When BaCaMo₂O₈ (space group I4̄) is calculated with r²SCAN, the E_mix (ref. BaMoO₄ and CaMoO₄, both I41/a) is 33.57 meV atom⁻¹.